Computed values

Q: What does r²SCAN+rVV10 give for an Al atom (in C2H6Al; bonded to 2 C, and to 2 O of the surface) of reacted AlMe3 (split into C2H6Al (on O) and CH3 (on Ga)) on amorphous InGaZnO4 surface at a coverage of 6.9 OH per nm² (adsorption density 0.86 nm⁻²) (remark: one small patch, and a learned potential made the glass; the surface is metastable, as it has a lower form; other products may be lower)?
A: The shortest Al–C bond length is 1.97 Å, the longest Al–C bond is 1.99 Å, the shortest Al–O bond length to the surface is 1.78 Å, the Al-O bond length to surface (max) is 1.86 Å and the height h above the top non-H atom of the adsorbate-free slab is 0.4 Å.

Q: What does ωB97M-V/C-PCM//B3LYP-D4 give for aqueous-phase HCl attack on a GeH(GeH3)2–H cluster representing germanium with cleavage of the Ge–H bond (microsolvated by 3 additional H2O, c(preassociated etchant) = 1 mol/L, direct path without an adduct) (remark: this method missed its lab check)?
A: The ΔG of the reactant complex vs. separated reactants (25 °C) is 56.9 kJ mol⁻¹, the Gibbs free energy of activation for Ge–Cl bond formation, Ge–H bond cleavage and 2 H transfers at 25 °C relative to the separated reactants is 121.3 kJ mol⁻¹ and the ΔG_PC relative to isolated reactants (T = 25 °C) is -4.0 kJ mol⁻¹.

Q: What does rev-vdW-DF2//r²SCAN+rVV10 give for the reaction RuO4 → RuO4(H)* (in which the surface's Si-H bond parts, with what it took from the surface in brackets) on β-Si3N4(0001) surface terminated with 6.0 Si-H and 6.0 NH groups per nm² (lateral cell area: 1.50 nm²) (remark: r2SCAN+rVV10 missed its lab check on barriers; an electron probably moves on adsorption; the path was followed in a higher electronic state)?
A: The surface reaction barrier starting from the adsorbed state is 0.40 eV.

Q: What does rev-vdW-DF2//r²SCAN+rVV10 give for AlMe2Cl on clean InAs(110) (coverage 0.64 × 10¹⁴ cm⁻², molecular state) (remark: the same calculation in r2SCAN+rVV10 missed its lab check)?
A: The adsorption energy relative to ½ [AlMe2Cl]2 is -0.72 eV.

Q: What does r²SCAN with HSE06 band edges + a hydrogenic model with r²SCAN's band mass give for a Li_{i} center in ZnSe (optimal growth conditions for doping, Li at -1.29 eV on a chemical-potential scale where the pure element is 0) (remark: a lower state may be missing; not checked against measurements)?
A: The formation energy E_f of the defect with charge 0 for a Fermi level at the top of the valence band is 1.52 eV.

Q: What does LAK on r²SCAN geometries give for a Zn atom (bonded to 4 O and 1 H; to 4 O without the defect; 1.85 Å from the defect) at interstitial H (charge -1; as H on metal; nearest metals Zn at 1.6 Å, Zn at 1.9 Å, Zn at 2.6 Å, Ga at 2.8 Å and Zn at 3.2 Å) in amorphous In-Ga-Zn oxide (In:Ga:Zn = 1:1:2) (remark: such values missed their lab check; a learned potential made the glass; usually not the lowest form at this charge)?
A: The ⁶⁷Zn quadrupole coupling constant (C_Q) is 14.9 MHz.

Task: estimate the r²SCAN+rVV10 result for the reaction 1/2 Cl2(g) → Cl(surface) on Cu(110) + 11.2 Cl/nm² (adsorbed on the bare surface) (lateral cell area of 0.72 nm²) (remark: this method missed its lab check; a rebuilt layer, which a real surface needn't reach).
Answer: cumulative average reaction energy up to this coverage, starting from zero -1.99 eV and mean ΔE_rxn from 8.4 nm⁻² up to this coverage -1.00 eV

Task: estimate the DFT-HSE06 result for the Si_{Hf}–N_{i} complex in monoclinic HfO2 (No. 14) (charge 0, spin 1/2, about C1 symmetry, nucleus: O with 1 Si at 1.85 Å and 3 Hf at 2.21 to 2.49 Å, 2.68 Å from the atom with the most spin) (remark: this charge is never the stable one).
Answer: ¹⁷O A_iso -5.06 MHz, ¹⁷O axial hyperfine parameter b with A∥ = a + 2b -2.35 MHz, C_Q(¹⁷O) -3.07 MHz, asymmetry parameter η 0.34, spin density integrated over the atom's Voronoi cell 0.013 electrons and PAW-sphere s spin population of the atom 0.001 electrons